Simulation summary

Q: What does r2SCAN+rVV10 give for the reaction La-O + H2 → La-H + H-O of one molecule with one La-O bond in La2O3 glass (at one 2.41 Å bond picked as typical, with the attacked La bonded to 7 O, and the leaving O to 3 La at angles of 104° and 122° to the bond) (remark: a learned potential made the glass; other bonds change too; includes a lasting rearrangement of the glass)?
A: The zero-point vibrational energy correction for the pre-reactive complex with respect to the separated molecule and glass is 0.18 eV.

Task: estimate the r2SCAN+rVV10 result for the reaction Zr-O + NH3 → Zr-NH2 + H-O of one molecule with one Zr-O bond in ZrSiO4 glass (at one 1.99 Å bond picked as typical, with the attacked Zr bonded to 6 O, and the leaving O to 3 Zr at angles of 107° and 119° to the bond) (remark: a learned potential made the glass; other bonds change too).
Answer: zero-point vibrational energy correction for the pre-reactive complex with respect to the separated molecule and glass 0.15 eV

Q: What does r2SCAN+rVV10 give for the reaction Mg-O + H2 → Mg-H + H-O of one molecule with one Mg-O bond in amorphous MgSiO3 (at one 2.03 Å bond picked as typical, with the attacked Mg bonded to 5 O, and the leaving O to 1 Si and 2 Mg at angles of 121° and 124° to the bond) (remark: a learned potential made the glass)?
A: The zero-point vibrational energy correction for the pre-reactive complex with respect to the separated molecule and glass is 0.18 eV.

Task: estimate the r2SCAN+rVV10 result for the reaction Si-O + HCl → Si-Cl + H-O of one molecule with one Si-O bond in amorphous Al2SiO5 (at one 1.57 Å bond picked for a low transition state, with the attacked Si bonded to 4 O, and the leaving O to 1 Si and 1 Al at an angle of 134° to the bond) (remark: a learned potential made the glass; other bonds change too; includes a lasting rearrangement of the glass).
Answer: zero-point vibrational energy correction for the pre-reactive complex with respect to the separated molecule and glass 0.06 eV